Simulation summary

## monoclinic NiRh₅In₆ (space group No. 10)
r2SCAN meta-GGA results
N(EF): 0.35 per eV per atom